According to the study of doping limits (r²SCAN, against HSE06's band edges), double perovskite TiMgLa2O6 has a p-type doping limit above the VBM of 1.58 eV and an n-type doping limit below the CBM of 0.31 eV.
According to the study of doping limits (r²SCAN+rVV10, against HSE06's band edges), Sn2O3 (space group R-3) has a p-type doping limit above the VBM of 0.37 eV.
At the the study of doping limits (r²SCAN+rVV10, against HSE06's band edges) level, trigonal bismuth tin telluride Bi2Sn2Te5 (space group P-3m1) shows a p-type doping limit above the VBM of -0.07 eV and an n-type doping limit below the CBM of 0.394 eV.
According to the study of doping limits (r²SCAN+rVV10, against HSE06's band edges), cubic magnesium telluride MgTe (space group F-43m) has a p-type doping limit above the VBM of 0.31 eV, an n-type doping limit below the CBM of -0.04 eV and a lower of the n-type and p-type doping limits of -0.04 eV.
At the the study of doping limits (r²SCAN, against HSE06's band edges) level, RbTaO3 (space group Pm-3m) shows a p-type doping limit above the VBM of 1.09 eV and an n-type doping limit below the CBM of -1.01 eV.
According to the study of doping limits (r²SCAN, against HSE06's band edges), tetragonal copper magnesium tin telluride Cu2MgSnTe4 (space group I-4) has a p-type doping limit above the VBM of 0.05 eV and an n-type doping limit below the CBM of 0.293 eV.
According to the study of doping limits (r²SCAN, against HSE06's band edges), rhombohedral ordered Ba0.8Sr0.2HfO3 (space group R-3m) has a p-type doping limit above the VBM of 0.82 eV.
At the the study of doping limits (r²SCAN, against HSE06's band edges) level, SrTeO4 (space group Pbcn) shows a p-type doping limit above the VBM of 1.20 eV.
According to the study of doping limits (r²SCAN, against HSE06's band edges), tetragonal copper magnesium indium selenide CuMg2InSe4 (space group I-42m) has a p-type doping limit above the VBM of 0.66 eV, an n-type doping limit below the CBM of 0.20 eV and a lower of the n-type and p-type doping limits of 0.20 eV.
At the the study of doping limits (r²SCAN, against HSE06's band edges) level, tetragonal cesium gold selenide CsAuSe2 (space group P4/mbm) shows a p-type doping limit above the VBM of 0.00 eV and an n-type doping limit below the CBM of -0.10 eV.
At the the study of doping limits (r²SCAN+rVV10, against HSE06's band edges) level, Cd4ZnTe5 (space group I-4) shows a p-type doping limit above the VBM of -0.32 eV and an n-type doping limit below the CBM of -0.13 eV.
At the the study of doping limits (r²SCAN, against HSE06's band edges) level, tetragonal potassium barium tantalum oxide K2BaTa2O7 (space group I4/mmm) shows a p-type doping limit above the VBM of 1.34 eV.
At the the study of doping limits (r²SCAN, against HSE06's band edges) level, rhombohedral lanthanum silver oxide LaAgO2 (space group R-3m) shows a p-type doping limit above the VBM of 0.75 eV.
At the the study of doping limits (r²SCAN, against HSE06's band edges) level, Sc3GaO6 (space group Ia-3) shows a p-type doping limit above the VBM of 0.93 eV and an n-type doping limit below the CBM of 0.21 eV.
At the the study of doping limits (r²SCAN, against HSE06's band edges) level, triclinic strontium titanium nitride Sr4TiN4 (space group P-1) shows a p-type doping limit above the VBM of 0.33 eV and an n-type doping limit below the CBM of -0.33 eV.
At the the study of doping limits (r²SCAN, against HSE06's band edges) level, BiOS (space group Cmce) shows a p-type doping limit above the VBM of -0.15 eV and an n-type doping limit below the CBM of 1.13 eV.